Relaxed structures from a DFT study of randomly placed Ta atoms on Al sites in RuAl (Pm-3m); 6.1 per 100 lattice sites, or 12% of the Al sites

They can include metastable forms, forms that only their symmetry keeps from distorting, and reference structures, such as a clean host or a free molecule. Many lattices were held, and may come from another functional. Learned potentials proposed many of the starting structures, and made any amorphous part.

A periodic cell (93 Al, 106 Ru and 13 Ta atoms), relaxed in PBEsol with the lattice free:
212
Lattice="-0.0008 -11.9935 5.9923 2.9979 -5.9984 -11.988 14.9881 2.9995 2.9964" pbc="T T T"
Ta 4.49 -7.493 -10.488
Al 10.484 -4.51 -10.455
Ru 2.968 -9.013 -8.984
Ru 5.987 -9 -8.957
Ru 5.996 -5.991 -8.957
Ru 8.998 -6.004 -8.969
Ru 12.003 -6.005 -9
Ru 2.978 -6.005 -8.95
Ta 4.465 -13.466 -7.484
Al 4.457 -10.473 -7.482
Al 7.507 -10.479 -7.474
Al 10.53 -10.466 -7.489
Al 4.46 -7.524 -7.472
Al 7.5 -7.506 -7.487
Al 10.538 -7.501 -7.498
Al 13.494 -7.498 -7.498
Al 4.458 -4.512 -7.481
Al 7.512 -4.503 -7.491
Al 10.538 -4.519 -7.495
Al 13.477 -4.511 -7.495
Al 16.472 -4.511 -7.504
Ru 2.993 -14.99 -5.988
Ru 5.981 -15.025 -5.985
Ru 2.971 -11.974 -5.969
Ru 8.999 -11.953 -5.984
Ru 12.012 -11.97 -5.969
Ru 5.99 -11.95 -5.991
Ru 2.978 -9.004 -5.99
Ru 5.989 -8.999 -6
Ru 9.001 -8.996 -5.994
Ru 12.004 -8.991 -5.989
Ru 14.993 -8.986 -6.001
Ru 17.961 -8.971 -6.013
Ru 2.988 -6.003 -5.994
Ru 5.963 -6.024 -6.021
Ru 9.021 -6.026 -6.02
Ru 11.999 -6.006 -5.99
Ru 14.996 -5.995 -6.006
Ru 3 -2.997 -5.994
Ru 5.97 -3.007 -6.015
Ru 9.012 -3.004 -6.007
Ru 11.997 -3.005 -5.987
Ru 14.974 -3.026 -5.979
Al 4.485 -16.504 -4.476
Al 7.507 -16.519 -4.463
Al 4.49 -13.478 -4.481
Ta 7.474 -13.511 -4.482
Al 10.487 -13.483 -4.472
Al 13.513 -13.493 -4.505
Al 4.481 -10.474 -4.482
Al 7.488 -10.467 -4.472
Al 10.508 -10.469 -4.498
Al 13.507 -10.458 -4.505
Al 16.457 -10.466 -4.485
Al 4.479 -7.514 -4.496
Al 7.479 -7.513 -4.516
Al 10.508 -7.497 -4.509
Al 13.514 -7.478 -4.511
Al 16.457 -7.5 -4.483
Ta 7.479 -4.584 -4.52
Al 1.495 -4.495 -4.491
Al 4.469 -4.51 -4.496
Al 10.51 -4.52 -4.503
Al 13.494 -4.537 -4.496
Al 16.473 -4.513 -4.481
Al 10.509 -1.514 -4.507
Al 13.515 -1.53 -4.489
Al 16.466 -1.484 -4.464
Ru 3.006 -14.984 -2.986
Ru 5.971 -15.021 -2.976
Ru 9.011 -15.002 -2.969
Ru 12.001 -14.988 -3.008
Ru 14.97 -15.008 -3.015
Ru 2.988 -11.996 -3.004
Ru 5.98 -11.971 -2.984
Ru 9.004 -11.986 -2.998
Ru 12.02 -12.002 -3.02
Ru 14.964 -11.97 -3.008
Ru 2.979 -8.992 -2.996
Ru 5.994 -8.991 -2.994
Ru 8.993 -8.972 -3.019
Ru 12.021 -8.966 -3.015
Ru 14.984 -8.989 -2.985
Ru 2.992 -6.004 -2.999
Ru 5.975 -6.025 -2.978
Ru 9.018 -6.025 -2.986
Ru 11.99 -6.008 -2.994
Ru 14.988 -5.996 -2.993
Ru 3.003 -2.999 -2.992
Ru 5.983 -3.005 -2.982
Ru 8.997 -3.023 -3.005
Ru 12.012 -3.026 -3.013
Ru 14.988 -3.012 -2.999
Al 4.494 -13.484 -1.514
Al 7.491 -13.492 -1.504
Al 10.522 -13.486 -1.507
Al 13.482 -13.508 -1.502
Ta 16.446 -13.497 -1.475
Al 1.475 -10.514 -1.527
Al 4.463 -10.476 -1.525
Al 7.514 -10.489 -1.516
Ta 10.537 -10.46 -1.507
Al 13.497 -10.487 -1.499
Al 16.473 -10.491 -1.484
Al 1.473 -7.494 -1.526
Al 4.481 -7.509 -1.519
Al 7.511 -7.509 -1.511
Al 10.51 -7.497 -1.475
Al 13.501 -7.479 -1.496
Al 16.465 -7.478 -1.483
Al 1.474 -4.499 -1.534
Al 4.485 -4.518 -1.522
Al 7.514 -4.508 -1.51
Al 10.508 -4.526 -1.484
Al 13.496 -4.512 -1.505
Al 16.482 -4.495 -1.498
Ta 10.524 -1.55 -1.478
Al 1.489 -1.505 -1.532
Al 4.501 -1.485 -1.481
Al 7.503 -1.479 -1.501
Al 13.516 -1.51 -1.507
Ru 3.006 -12.013 -0.026
Ru 5.969 -11.968 -0.033
Ru 9.005 -11.992 -0.006
Ru 12.02 -12.017 0.016
Ru 14.959 -11.978 0.018
Ru 2.974 -9.001 -0.037
Ru 6.009 -9.016 -0.028
Ru 8.984 -8.977 0.019
Ru 12.023 -8.973 0.015
Ru 14.981 -8.997 -0.006
Ru 2.971 -5.995 -0.02
Ru 6.011 -5.995 -0.033
Ru 8.988 -5.997 -0.004
Ru 12.003 -5.995 -0.005
Ru 14.987 -5.988 -0.004
Ru 2.99 -2.995 -0.047
Ru 6.022 -2.982 -0.033
Ru 8.976 -3.013 0.011
Ru 12.023 -3.023 0.014
Ru 14.981 -3.002 -0.011
Ru 2.998 0.019 -0.009
Ru 6.006 0.006 0.004
Ru 8.991 0.005 0.017
Ru 12.02 -0.008 0.018
Ru 14.971 0.002 -0.002
Al 1.494 -13.509 1.494
Al 4.479 -13.499 1.498
Ta 7.452 -13.462 1.488
Ta 1.472 -10.534 1.487
Al 4.488 -10.522 1.471
Al 7.487 -10.488 1.473
Al 10.52 -10.494 1.478
Al 13.487 -10.489 1.488
Al 16.482 -10.498 1.494
Al 1.48 -7.496 1.497
Ta 4.504 -7.539 1.466
Al 7.486 -7.468 1.488
Al 10.504 -7.47 1.49
Al 13.514 -7.46 1.487
Al 1.478 -4.49 1.485
Al 7.5 -4.499 1.504
Al 10.51 -4.499 1.484
Al 13.498 -4.498 1.5
Ta 4.51 -4.421 1.463
Al 4.507 -1.47 1.503
Al 7.491 -1.497 1.517
Al 10.493 -1.512 1.509
Al 13.498 -1.525 1.505
Al 10.496 1.476 1.52
Al 13.485 1.483 1.523
Ru 3.011 -12.006 3.011
Ru 5.978 -11.968 3.006
Ru 9.01 -11.976 2.988
Ru 12.016 -12 2.976
Ru 14.979 -11.989 2.994
Ru 3.003 -9.013 3.017
Ru 6.004 -9.024 2.999
Ru 8.996 -8.993 2.957
Ru 12.015 -8.97 2.968
Ru 14.961 -9.015 2.973
Ru 2.992 -5.973 2.996
Ru 5.995 -5.969 3.003
Ru 9.01 -5.975 2.983
Ru 11.994 -5.992 2.991
Ru 14.978 -5.982 2.985
Ru 6.013 -2.983 3.018
Ru 9.002 -3.002 2.986
Ru 11.989 -3.002 2.984
Ru 14.995 -3.001 2.998
Ru 11.988 -0.006 2.989
Ru 14.976 -0.011 2.978
Al 1.471 -10.515 4.488
Al 4.499 -10.492 4.51
Al 7.514 -10.513 4.502
Al 13.501 -10.497 4.489
Ta 10.533 -10.429 4.512
Al 4.507 -7.486 4.513
Ta 7.529 -7.485 4.513
Al 10.508 -7.468 4.493
Al 13.473 -7.489 4.476
Al 10.507 -4.483 4.49
Al 13.47 -4.486 4.485
Al 13.464 -1.499 4.467
Ru 6.006 -9.025 6.001
Ru 8.993 -8.992 6.038
Ru 12.018 -8.98 6.013
Ru 14.948 -9.01 6.012
Ru 11.993 -5.987 5.994
Ru 14.947 -5.991 5.997
Al 13.469 -7.464 7.5
Ru 14.974 -8.988 8.959

A periodic cell (93 Al, 106 Ru and 13 Ta atoms), relaxed in PBEsol with the lattice free:
212
Lattice="-3.0029 5.993 -11.9895 3.0052 -11.9922 -5.9986 -15.0048 -2.9924 -0.0004" pbc="T T T"
Al -13.54 -7.498 -16.467
Al -10.531 -7.497 -16.473
Al -7.501 -7.482 -16.452
Al -4.459 -7.494 -16.462
Al -7.495 -4.522 -16.5
Al -4.463 -4.511 -16.495
Al -1.475 -4.524 -16.493
Ru -11.995 -9.011 -14.998
Ru -9.038 -8.989 -14.98
Ru -15.043 -5.973 -14.999
Ru -12.004 -5.967 -15.003
Ru -9.023 -5.975 -15.003
Ru -5.97 -5.976 -15.004
Ru -2.983 -5.991 -14.985
Ru -0.016 -6.023 -14.994
Ru -15.019 -2.984 -14.989
Ru -12.035 -3.015 -15.017
Ru -8.982 -3.018 -15.022
Ru -5.998 -3.011 -15.004
Ru -2.963 -3.015 -14.991
Al -13.512 -10.51 -13.507
Al -10.506 -10.509 -13.491
Ta -13.526 -7.481 -13.499
Al -10.521 -7.474 -13.492
Ta -7.487 -7.473 -13.477
Al -4.469 -7.475 -13.47
Al -1.505 -7.507 -13.48
Al -13.539 -4.479 -13.505
Al -10.509 -4.484 -13.501
Al -7.495 -4.497 -13.502
Al -4.482 -4.503 -13.483
Al -1.493 -4.517 -13.476
Al -16.497 -1.488 -13.474
Al -13.533 -1.516 -13.501
Ta -10.513 -1.544 -13.504
Al -7.491 -1.52 -13.497
Al -1.489 -1.484 -13.475
Ta -7.5 1.516 -13.475
Al -4.473 1.498 -13.463
Ta -4.474 -1.524 -13.415
Ru -12.004 -9.021 -11.997
Ru -9.01 -9.02 -11.99
Ru -5.99 -9.005 -11.976
Ru -2.999 -8.998 -11.982
Ru 0.007 -8.992 -11.992
Ru -15.027 -5.972 -11.969
Ru -5.985 -5.964 -11.972
Ru -2.989 -5.982 -11.982
Ru -0.003 -6.017 -11.982
Ru -12.011 -5.942 -11.984
Ru -9.014 -5.942 -11.983
Ru -15.012 -2.992 -11.978
Ru -12.03 -3.018 -11.974
Ru -8.984 -3.02 -11.972
Ru -6.018 -3.026 -11.965
Ru -2.962 -3.025 -11.958
Ru -15.016 -0.014 -11.975
Ru -12.027 -0.029 -11.973
Ru -8.988 -0.028 -11.965
Ru -2.979 0.016 -11.956
Ru -17.998 2.986 -11.983
Ru -15.035 3.016 -11.973
Ru -12.011 3.029 -11.982
Ru -9 3.032 -11.98
Ru -5.978 3.007 -11.976
Ru -2.992 2.984 -11.981
Ru -6.001 -0.002 -11.946
Al -13.488 -10.491 -10.509
Al -10.514 -10.517 -10.483
Al -7.503 -10.51 -10.501
Al -4.491 -10.498 -10.508
Al -13.518 -7.487 -10.487
Ta -10.534 -7.465 -10.49
Al -7.509 -7.473 -10.501
Al -4.487 -7.468 -10.512
Al -1.497 -7.491 -10.502
Al -13.539 -4.483 -10.464
Al -4.482 -4.49 -10.457
Al -1.48 -4.52 -10.459
Al -16.5 -1.49 -10.452
Al -13.522 -1.52 -10.473
Al -10.506 -1.537 -10.455
Al -7.494 -1.522 -10.466
Al -4.484 -1.517 -10.453
Al -1.504 -1.486 -10.457
Al -16.517 1.491 -10.488
Al -13.528 1.495 -10.499
Ta -10.509 1.49 -10.462
Al -7.479 1.514 -10.465
Al -4.489 1.503 -10.463
Al -4.485 4.474 -10.472
Al -10.509 -4.457 -10.446
Al -7.497 -4.507 -10.442
Ru -12.003 -11.987 -9.001
Ru -9.029 -12.014 -9.023
Ru -6.004 -12.017 -9.023
Ru -12.015 -9.001 -8.988
Ru -9.013 -8.986 -9.004
Ru -6.012 -8.972 -9.022
Ru -2.994 -8.983 -9.011
Ru 0.038 -8.978 -9.014
Ru -15.002 -5.992 -8.994
Ru -12.027 -5.963 -8.976
Ru -8.999 -5.986 -8.974
Ru -6.005 -6.009 -8.993
Ru -2.996 -6.006 -8.993
Ru 0.024 -6.009 -8.997
Ru -15.011 -2.991 -8.981
Ru -12.019 -2.995 -8.976
Ru -8.998 -2.997 -8.978
Ru -6 -2.995 -8.985
Ru -2.988 -2.997 -8.983
Ru -14.996 0.009 -8.997
Ru -12.027 -0.019 -8.98
Ru -8.982 -0.016 -8.979
Ru -6 -0.002 -8.988
Ru -3.003 0.002 -8.978
Ru -8.967 3.008 -8.987
Ru -5.999 2.996 -8.981
Ru -3 2.996 -8.984
Al -10.523 -13.491 -7.5
Al -13.487 -10.492 -7.496
Al -10.532 -10.503 -7.489
Ta -7.582 -10.502 -7.488
Ta -4.519 -10.503 -7.508
Ta -1.413 -10.491 -7.51
Al 1.563 -10.508 -7.5
Al -13.49 -7.474 -7.508
Al -10.52 -7.477 -7.486
Al -7.506 -7.481 -7.485
Al -4.502 -7.471 -7.505
Al -1.491 -7.48 -7.521
Al -13.528 -4.481 -7.481
Al -10.507 -4.482 -7.485
Al -7.501 -4.504 -7.491
Al -4.51 -4.497 -7.524
Al -1.48 -4.512 -7.526
Al -13.526 -1.501 -7.482
Al -10.506 -1.507 -7.482
Al -7.496 -1.509 -7.488
Al -4.498 -1.5 -7.511
Al -1.488 -1.503 -7.507
Al -10.496 1.482 -7.492
Al -7.501 1.509 -7.495
Al -4.5 1.512 -7.499
Al -1.485 1.52 -7.51
Ru -12.009 -11.99 -5.993
Ru -9.037 -12.016 -5.973
Ru -6.014 -12.018 -5.982
Ru -2.983 -12.014 -5.989
Ru 0.042 -12.014 -5.991
Ru -12.005 -8.98 -6.012
Ru -9.035 -8.969 -5.984
Ru -5.997 -8.974 -5.984
Ru -3.005 -8.991 -6
Ru 0.057 -8.991 -5.997
Ru -12.009 -5.981 -6.005
Ru -9.013 -5.994 -5.995
Ru -5.997 -5.995 -5.994
Ru -3.009 -5.978 -6.015
Ru 0.027 -5.977 -6.03
Ru -15.021 -2.994 -6.006
Ru -12.021 -2.994 -6.003
Ru -9.004 -2.999 -6.001
Ru -6.009 -3.014 -6.017
Ru -2.972 -3.022 -6.028
Ru 0.001 -3.007 -6.012
Ru -15.009 0.015 -6.007
Ru -12.012 0.007 -6.003
Ru -9.001 0.008 -6.001
Ru -6.006 0.02 -6.017
Ru -2.968 0.022 -6.023
Al -7.506 -1.501 -4.552
Ta -4.467 -1.509 -4.555
Al -10.539 -10.491 -4.513
Al -7.517 -10.477 -4.519
Al -13.5 -7.48 -4.532
Al -10.538 -7.479 -4.502
Al -7.519 -7.492 -4.517
Al -4.495 -7.476 -4.495
Ta -1.459 -7.475 -4.543
Al 1.528 -7.459 -4.508
Al -13.517 -4.499 -4.517
Al -10.523 -4.475 -4.522
Al -7.512 -4.496 -4.523
Al -4.499 -4.486 -4.524
Al -1.477 -4.489 -4.52
Al -13.546 -1.497 -4.537
Al -10.523 -1.505 -4.539
Al -1.455 -1.515 -4.529
Al -4.486 1.51 -4.515
Al -1.479 1.516 -4.516
Ru -12.031 -6.002 -3.019
Ru -9.011 -5.992 -3.031
Ru -5.998 -5.988 -3.023
Ru -2.988 -5.982 -3.01
Ru 0.021 -5.975 -2.997
Ru -15.002 -3.003 -3.012
Ru -12.043 -2.971 -3.032
Ru -8.994 -2.975 -3.019
Ru -6.025 -2.99 -3.009
Ru -2.95 -3.004 -3.009
Ru 0.008 -3.013 -3.001
Ru -6.003 -0.013 -3.02
Ru -2.942 -0.012 -3.022
Al -13.52 -4.495 -1.498
Ta -10.54 -4.482 -1.522
Al -7.518 -4.498 -1.497
Al -10.536 -1.498 -1.514
Al -7.505 -1.503 -1.504
Al -4.467 -1.494 -1.511
Al -1.465 -1.509 -1.496

A periodic cell (93 Al, 106 Ru and 13 Ta atoms), relaxed in PBEsol with the lattice free:
212
Lattice="-0.0026 -6.0023 11.9768 -8.9998 9.0014 5.9894 -11.997 -9.0014 -2.9905" pbc="T T T"
Ru -11.999 -9.004 -2.972
Al -13.471 -7.463 -1.492
Al -10.476 -7.49 -1.51
Ru -11.958 -8.99 -0.01
Ru -15.012 -5.978 0.006
Ru -11.943 -5.976 0
Ru -9.022 -5.99 0.012
Ru -9.034 -3.019 0.023
Ru -6.011 -3.013 0.037
Al -10.465 -7.506 1.534
Ta -13.43 -7.428 1.523
Al -16.512 -4.47 1.511
Al -13.489 -4.463 1.515
Al -10.508 -4.489 1.549
Al -7.546 -4.528 1.513
Al -4.489 -4.532 1.523
Al -13.482 -1.502 1.496
Al -10.499 -1.483 1.533
Al -7.549 -1.498 1.506
Al -4.504 -1.502 1.498
Al -1.473 -1.514 1.499
Al -4.513 1.537 1.489
Ru -11.969 -8.998 3.031
Ru -9.007 -9.019 3.004
Ru -15 -5.972 3.028
Ru -11.971 -5.97 3.042
Ru -9.014 -6.005 3.007
Ru -6.017 -6.011 2.984
Ru -17.989 -3 3
Ru -14.991 -3 3.003
Ru -12.002 -2.996 3.011
Ru -9.006 -2.996 2.998
Ru -6.037 -3.023 2.961
Ru -2.995 -3.02 2.971
Ru -17.989 -0.039 3.001
Ru -14.987 -0.022 2.987
Ru -12.01 0.005 3.004
Ru -8.998 0.014 2.994
Ru -6.029 0.007 2.967
Ru -2.997 0.016 2.982
Ru -8.983 2.981 3.017
Ru -6.03 3.037 2.977
Al -13.494 -10.487 4.508
Al -10.478 -10.511 4.513
Al -13.492 -7.484 4.53
Al -10.47 -7.492 4.525
Al -7.514 -7.52 4.481
Al -16.5 -4.469 4.518
Al -13.488 -4.471 4.524
Al -10.476 -4.471 4.52
Al -7.525 -4.511 4.476
Al -4.536 -4.517 4.462
Ta -4.568 -1.557 4.481
Al -19.485 -1.527 4.48
Al -16.48 -1.528 4.513
Al -13.491 -1.507 4.5
Al -10.5 -1.49 4.493
Al -7.545 -1.491 4.475
Ta -1.417 -1.543 4.478
Ta -16.497 1.472 4.514
Al -13.506 1.454 4.518
Al -10.493 1.476 4.51
Al -7.518 1.49 4.513
Ta -4.58 1.558 4.51
Ta -13.498 4.428 4.524
Al -10.483 4.485 4.506
Al -7.492 4.505 4.51
Ru -12.012 -11.994 5.973
Ru -15.002 -8.998 5.985
Ru -12.001 -8.992 5.981
Ru -8.992 -9.008 5.991
Ru -15.001 -5.988 5.984
Ru -11.997 -5.986 5.986
Ru -8.993 -5.992 5.995
Ru -6.023 -6.01 5.98
Ru -17.992 -2.993 5.994
Ru -14.99 -2.993 6.005
Ru -11.998 -2.986 5.997
Ru -8.999 -2.989 5.995
Ru -6.062 -3.004 5.992
Ru -2.988 -3.006 5.986
Ru -18.021 -0.027 6.004
Ru -14.984 -0.028 6.024
Ru -12 -0.011 6.003
Ru -8.998 -0.01 6.001
Ru -6.029 -0.006 6.018
Ru -3.005 0.002 6.004
Ru -15.006 2.98 6.041
Ru -11.977 2.96 6.016
Ru -8.995 2.989 5.986
Ru -6.024 3.023 6.029
Ru -11.978 5.985 6.018
Ru -9.002 5.994 5.989
Al -10.517 -10.495 7.439
Al -13.493 -10.476 7.482
Al -16.519 -7.485 7.459
Al -13.496 -7.487 7.466
Al -10.494 -7.48 7.451
Al -7.521 -7.51 7.464
Al -4.51 -7.503 7.464
Al -16.5 -4.499 7.486
Al -13.498 -4.507 7.486
Al -10.52 -4.479 7.472
Al -7.542 -4.498 7.488
Ta -4.524 -4.492 7.486
Al -1.477 -4.492 7.48
Al -19.474 -1.53 7.512
Al -16.502 -1.516 7.505
Al -13.481 -1.52 7.513
Al -10.5 -1.502 7.5
Al -7.536 -1.508 7.517
Al -4.51 -1.504 7.517
Al -16.531 1.473 7.518
Al -13.487 1.484 7.514
Al -10.473 1.475 7.511
Al -7.527 1.506 7.516
Al -4.511 1.513 7.519
Al -10.465 4.461 7.493
Al -7.501 4.506 7.484
Ru -11.987 -11.982 8.985
Ru -8.989 -11.969 8.975
Ru -15.016 -8.963 8.952
Ru -11.978 -8.969 8.959
Ru -9.023 -9.024 8.954
Ru -5.994 -9.005 8.973
Ru -17.992 -6.001 8.985
Ru -15.004 -6.01 8.972
Ru -12.002 -6.004 8.972
Ru -9.03 -5.984 8.96
Ru -6.028 -6.007 8.979
Ru -2.975 -5.981 8.996
Ru -20.967 -3.032 9.015
Ru -17.986 -3.009 8.999
Ru -14.998 -3.014 8.978
Ru -12.007 -3.014 8.992
Ru -9.012 -3.012 8.995
Ru -6.026 -2.995 8.991
Ru -2.985 -2.992 8.992
Ru -14.999 -0.009 8.971
Ru -12.002 -0.011 8.996
Ru -8.997 -0.012 9
Ru -6.005 -0.005 8.972
Ru -11.995 2.993 8.989
Ru -8.987 3.004 8.996
Ru -5.994 3.013 8.97
Ru -8.964 5.977 8.964
Al -10.486 1.492 10.44
Al -10.492 -10.473 10.464
Al -7.501 -10.501 10.496
Ta -13.501 -10.434 10.468
Al -16.497 -7.511 10.464
Al -13.498 -7.479 10.48
Al -10.521 -7.486 10.479
Ta -7.598 -7.513 10.494
Ta -4.467 -7.449 10.519
Al -19.457 -4.518 10.491
Al -16.482 -4.511 10.472
Al -13.525 -4.529 10.464
Al -10.519 -4.514 10.468
Al -7.502 -4.508 10.471
Al -4.524 -4.473 10.493
Al -1.487 -4.486 10.491
Al -16.477 -1.49 10.471
Al -13.523 -1.513 10.46
Al -10.507 -1.517 10.457
Al -7.49 -1.5 10.472
Al -4.512 -1.492 10.478
Al -13.527 1.499 10.45
Al -7.472 1.516 10.454
Al -10.482 4.487 10.459
Al -7.462 4.51 10.465
Ru -12.027 -3.033 11.948
Ru -8.989 -3.027 11.944
Ru -8.977 0 11.937
Ru -12.004 3.013 11.933
Ru -8.971 3.02 11.95
Ru -15.014 -8.984 11.994
Ru -11.972 -8.979 11.999
Ru -17.982 -6.028 11.969
Ru -15.008 -6.02 11.98
Ru -12.001 -6.003 11.979
Ru -9.033 -5.976 11.993
Ru -6.02 -5.988 12.002
Ru -2.974 -5.97 12.011
Ru -17.967 -2.992 11.96
Ru -14.994 -3.012 11.978
Ru -6.013 -2.997 11.976
Ru -3.006 -2.997 11.969
Ru -14.988 0.002 11.98
Ru -12.008 0.001 11.954
Ru -6.004 0.011 11.964
Ta -10.479 -1.582 13.442
Al -16.493 -1.499 13.444
Al -13.497 -1.515 13.442
Al -4.521 -1.474 13.445
Ta -10.479 1.532 13.421
Al -16.503 -7.51 13.488
Ta -19.472 -4.5 13.463
Al -16.493 -4.523 13.454
Al -13.506 -4.532 13.456
Al -10.511 -4.524 13.479
Al -7.523 -4.474 13.471
Al -7.503 -1.482 13.451
Al -7.481 1.494 13.461
Ru -15.001 -3.013 14.94
Ru -12.008 -3.05 14.972
Ru -11.997 -0.008 14.967
Ru -8.994 -0.005 14.971
Ru -6.005 0.003 14.97
Ru -8.996 2.994 14.969
Al -10.474 1.486 16.495
Al -7.5 1.477 16.476
